* Zr in the Σ5 (001) twist grain boundary of FCC Rh, solute concentration at the boundary of 1 atom/0.72 nm²: r²SCAN (remark: this method missed its lab check) solute segregation energy to the lowest-energy site from a substitutional site in bulk Rh (negative if bound) -0.54 eV
* P42/nmc-phase HfO2 whose cation sites are 3.12% Mn and whose O sites are 1.56% vacant, the vacancies compensating the dopant, 0 GPa, Hf31MnO63 quasirandom supercell, single configuration: PBEsol (remark: the same calculation in r2SCAN+rVV10 missed its lab check) energy referenced to the polar Pca21 structure 57.0 meV per formula unit
* isolated neutral Fe–Kr diatomic system, lowest-energy electronic solution found, interaction potential in units of the bare nucleus–nucleus Coulomb energy: scalar-relativistic r²SCAN (remark: not checked against measurements) screening function at an interatomic distance of 0.6 Å 0.0382, screening function at an interatomic distance of 0.7 Å 0.0262, screening function at an interatomic distance of 0.8 Å 0.0179, screening function at an interatomic distance of 0.9 Å 0.0120, screening function at an interatomic distance of 1 Å 0.00838, screening function at an interatomic distance of 1.1 Å 0.00587
* gas-phase dissociative ionization e⁻ + BF3(SMe2) → BF3 + Me2S⁺ + 2 e⁻: ωB97M-V//ωB97X-D3(BJ) (remark: not checked against measurements) thermochemical threshold E_th(0 K) 8.98 eV
* o-Hf0.5Zr0.5O2(100)/a-SiO2 heterostructure, model's 57 O atoms bonded to two Si in the amorphous SiO2 in a stack: PBEsol on HSE06 geometries (remark: atoms' shifts narrowly missed their lab check; one small model of the interface; the alloy is an ordered stand-in; includes this model's interface dipole) mean initial-state O 1s binding-energy shift (relative to the mean line inside the orthorhombic Hf0.5Zr0.5O2) 0.06 eV, lowest initial-state O 1s binding-energy shift (relative to the mean line inside the orthorhombic Hf0.5Zr0.5O2) -0.40 eV, highest initial-state O 1s binding-energy shift (relative to the mean line inside the orthorhombic Hf0.5Zr0.5O2) 0.58 eV
* ferroelectric LN, N_O center: DD-RSH-CAM (remark: a further charge may be stable; this method missed its lab check) highest stable charge state 5 e, lower end of the stable charge-state range -1 e
* amorphous Ta2O5 film surface with an areal OH density of 4.7/nm², reaction MoCl5 → MoCl4* + Cl* at a full inhibitor layer of acetylacetone (enol) (bound by Hacac + OH* → C5H7O2* + H2O; 3.1 per nm²), less one molecule per cell,, 1.27 nm² supercell: rev-vdW-DF2//r²SCAN+rVV10 (remark: not checked against measurements; a product has no bond to the surface, and might desorb; one patch of a glass that a learned potential made; other bonds change too; the reference layer relaxed to a lower form; the slab has a lower form) reaction energy with the products still adsorbed, referenced to the separated reactants -1.85 eV
* low-density non-crystalline InGaZnO4 (mass density 5.53 g/cm³), O atom (of a hydroxyl; neighbours Ga at 1.87 Å (which has 3 O), In at 2.18 Å (5 O); H at 0.984 Å; 0.98 Å from the defect) at an O vacancy holding two H (charge +2; as one H on metal and a hydroxyl; the missing O was bonded to 3 In and 1 Ga; nearest metals Ga at 1.9 Å, In at 2.3 Å, In at 2.4 Å, In at 2.6 Å and In at 3.5 Å): r²SCAN ΔSCF (remark: a learned potential made the glass; includes a lasting rearrangement of the glass; without the cell's charged background, about 0.2 eV higher per unit of positive charge) ΔBE(O 1s) relative to the O mean in the defect-free film 1.39 eV
* isolated neutral Ag–Bi diatomic system, state: lowest found, energy reference: free atoms: scalar-relativistic PBE0 (remark: not checked against measurements) pair interaction energy at an interatomic distance of 0.9 Å 524.6 eV, pair interaction energy at an interatomic distance of 1 Å 334.5 eV, pair interaction energy at an interatomic distance of 1.1 Å 217.7 eV
* bare Mo(110), reaction thiophene → C4H4S* (with its ring open), 1.12 nm² cell, gas at 10 Pa: transition-state theory on rev-vdW-DF2//r²SCAN+rVV10 (remark: this method missed its lab check on sticking probabilities; the saddle may be that of another motion) Arrhenius activation energy E_a with the adsorbed state as initial state, T = 250 °C 0.07 eV, log10 of the surface reaction rate constant relative to the adsorbed state, k in s⁻¹, T = 250 °C 11.9, log10 of the back-reaction rate constant in s⁻¹ at 250 °C -1.6, log10 of the reaction probability per surface collision at 250 °C 0.0
* AlSb (F-43m), Frank partial of vacancy type, Burgers vector 1/3⟨111⟩, line along ⟨110⟩, fault plane (111), lowest core structure found, dipole array with cores 18 Å apart: dielectric-dependent r²SCAN hybrid on r²SCAN geometries (remark: the same calculation in HSE06 missed its lab check) E_HOMO − E_VBM(bulk) over both dislocation cores, with bulk E_g = 1.92 eV 0.20 eV, lowest unoccupied state above the bulk valence band maximum, over both dislocation cores, for a bulk band gap of 1.92 eV 1.40 eV
* one Hf atom on defect-free freestanding single-layer 1T-TiS2: RPBE on r²SCAN+rVV10 geometries (remark: not checked against measurements; a trap on the path costs more to leave) through-plane migration barrier across the sheet from the landing site 1.33 eV
* isolated neutral Ne–Co diatomic system, unrestricted formalism, lowest electronic state obtained: scalar-relativistic r²SCAN ⟨S²⟩ at 1 Å 0.76, ⟨S²⟩ at 1.1 Å 0.78, ⟨S²⟩ at 1.2 Å 0.80, ⟨S²⟩ at 1.3 Å 0.88, ⟨S²⟩ at 1.4 Å 1.06, ⟨S²⟩ at 1.5 Å 3.76
* amorphous In-Ga-O with In:Ga = 1:1, random atom, defects: none: HSE06 ΔSCF on r²SCAN geometries (remark: not checked against measurements; a learned potential made the glass) average O 1s binding energy shift of 32 sites with respect to the O average in the defect-free film 0.05 eV, O 1s BE shift vs. the defect-free film's O mean (lowest of 32 sites) -0.89 eV, shift in O 1s core-electron binding energy (ΔCEBE) from the O average of the film without defects, maximum of 32 sites 1.09 eV, dispersion (1 s.d.) of oxygen 1s core-level shifts among 32 sites 0.48 eV, mean O 1s binding-energy shift of the 7 sites coordinated by 2 In and 1 Ga, referenced to the mean for O in the defect-free film -0.38 eV, mean O 1s binding-energy shift of the 6 sites coordinated by 2 In and 2 Ga, referenced to the mean for O in the defect-free film 0.44 eV
* Pca2₁ ZrO2 with 6.25% Sr on cation sites, compensated by vacancies on 3.12% of O sites, one Zr30Sr2O62 quasi-random supercell as a single-domain (001) film, equibiaxial strain of +2%, Voigt axes set with 1 on the long axis and 3 on the polarization vector counted from the fluorite structure: r²SCAN (remark: not checked against measurements) substrate-clamped piezoelectric constant d33,f in the out-of-plane direction -6.60 pm/V
* Ru (0001), bare, bis(ethylcyclopentadienyl)ruthenium adsorbed on a full inhibitor layer of 2,2,6,6-tetramethyl-3,5-heptanedione (enol) (bound by Hthd → C11H19O2* + ½ H2; 1.9 per nm²), at a gas pressure of 10 Pa, in a 1.57 nm² simulation cell: transition-state theory on r²SCAN+rVV10 (remark: not checked against measurements; with estimated vibrations) common logarithm of the fraction of sites occupied by the intact molecule at equilibrium at 250 °C, disregarding reactions -8.9
* isolated neutral O–Mn diatomic system, lowest-energy electronic solution found, interaction potential in units of the bare nucleus–nucleus Coulomb energy: scalar-relativistic r²SCAN (remark: not checked against measurements) screening function at an interatomic distance of 0.125 Å 0.426, screening function at an interatomic distance of 0.15 Å 0.372, screening function at an interatomic distance of 0.2 Å 0.283, screening function at an interatomic distance of 0.25 Å 0.219, screening function at an interatomic distance of 0.3 Å 0.173, screening function at an interatomic distance of 0.35 Å 0.141
* an O vacancy with added F near the interface of SiO2 on Si0.75Ge0.25(001) strained to Si, 1.8 Å into the amorphous SiO2 from interface 1: TASK (remark: one site in one model; the same calculation in HSE06 missed its lab check) thermodynamic charge transition level ε(0/-1) referenced to the Si0.75Ge0.25 valence band maximum 0.63 eV
* Ti2Be17 (R-3m), r2SCAN structure: HSE06 + Boltzmann transport with a constant mean free path (remark: the same calculation in r2SCAN missed its lab check) Hall carrier concentration n_H at 295 K (from the magnitude of the mean R_H) 1.90 ×10²² cm⁻³, Hall mobility per nm of mean free path at 295 K 1.86 cm²/Vs
* SiClI3(ads) → SiClI2(ads) + I(ads) on TiSi(210) (Si termination, b < c < a setting): harmonic transition-state theory on rev-vdW-DF2 (remark: this method missed its lab check on barriers; it probably has a faster way to split) log10 k_b (s⁻¹ per site, unit coverages) at 300 °C 4.0, base-10 logarithm of the reactive sticking coefficient at 300 °C 0.0
* hydrogenated amorphous silicon carbonitride (a-SiCN:H, 39 at.% H, Si36N22C28H54 cell), reaction Si-CH3 + HBr → Si-Br + CH4 of one molecule with one Si-CH3 bond, scission of one 1.87 Å bond chosen for its low-energy product, with 2 N and 2 C around the attacked silicon and 3 H and 1 Si around the leaving carbon, whose other bonds lie 110°, 111° and 113° from it: rev-vdW-DF2 on r²SCAN+rVV10 geometries (remark: not checked against measurements; the glass is a bond-switching model) E(pre-reaction complex) − E(empty glass) − E(free molecule) 0.27 eV
* the gas-phase reaction Ta(SiCl3)Cl4 → TaCl4 + SiCl3: a collision-limit estimate on CCSD(T)//PBE0-D3(BJ) (remark: not checked against measurements) log10 of an upper bound on the high-pressure rate constant in s⁻¹ at 200 °C -1.8, log10 of an upper bound on the high-pressure rate constant in s⁻¹ at 300 °C 2.0, log10 of an upper bound on the high-pressure rate constant in s⁻¹ at 400 °C 4.5
* amorphous SiO2 with 4.1 OH per nm², reaction O-H* + Ta(NMe2)5 → O-Ta(NMe2)4* + HNMe2 (Ta(NMe2)5 = pentakis(dimethylamido)tantalum), 1.45 nm² cell: HSE06-D3(BJ)//r²SCAN+rVV10 (remark: r2SCAN+rVV10 missed its lab check on barriers; a lower path may exist; one patch of a glass that a learned potential made; the slab has a lower form) E_a from the adsorbed state 0.04 eV, transition-state energy relative to the separated reactants -1.24 eV
* gas-phase abstraction Ru(EtCp)2 + OH → Ru(cyclo[C(CHCH3)CHCHCHCH])(EtCp) + H2O: transition-state theory with Eckart tunneling on ωB97M-V//ωB97X-D3(BJ) (remark: not checked against measurements; overstated, as the saddle lies below the reactants) log₁₀ reaction probability per collision (100 °C, high-pressure limit) -2.1, log₁₀ reaction probability per collision (200 °C, high-pressure limit) -2.5, log₁₀ reaction probability per collision (300 °C, high-pressure limit) -2.7, log₁₀ reaction probability per collision (400 °C, high-pressure limit) -2.9